Crystal & Space group & Functional & Remark & Result \\
\hline
AgIn2SbTe2 & Cmc21 & HSE06+SOC & - & undoped Seebeck coefficient (300 K) -334 μV/K; undoped Seebeck coefficient (600 K) -203 μV/K; undoped Seebeck coefficient (900 K) -158 μV/K \\
Cu$_2$CdSnTe$_2$S$_2$ & No. 42 & r²SCAN+SOC & The undoped crystal's own electrons and holes change the coefficient by 10 μV/K or more up to 10¹⁹ per cm³ at 300 K, up to 10²⁰ at 600 K and up to 10²⁰ at 900 K, and the second set's often at heavier doping and lower temperature too. Those values, of which some even have their sign reversed, hang on the gap, and on giving electrons and holes the same relaxation time. r2SCAN usually makes a gap too narrow. HSE06 gives these bands a gap of 0.53 eV & undoped Seebeck coefficient (c, 300 K) -136 μV/K; undoped Seebeck coefficient (c, 600 K) -107 μV/K; undoped Seebeck coefficient (c, 900 K) -99 μV/K \\